First-principles data

tetragonal Tl2MnSnSe4 (#121), constrained to the Tl2MnSnTe4 lattice by DFT (LDA) → largest spin moment on one atom 4.428 μB
InFeF6 (P-1) by PBEsol+SOC → largest spin moment on one atom 4.148 μB, largest orbital moment on one atom, in size 0.013 μB
orthorhombic Cu2SnSiO6 (#25), sheared by +2.25% between the [100] and [010] axes by DFT (PBEsol) (remark: not the ground state; doubtful: it relaxed to a cell whose proportions differ from the given one's by over 8%) → largest spin moment on one atom 0.608 μB, energy relative to the unstrained cell 0.468 meV/atom, shear stress 0.556 GPa
monoclinic NiGa2S4 (#12), -4.5% uniaxial strain parallel to [010] by PBE0 → largest spin moment on one atom 1.545 μB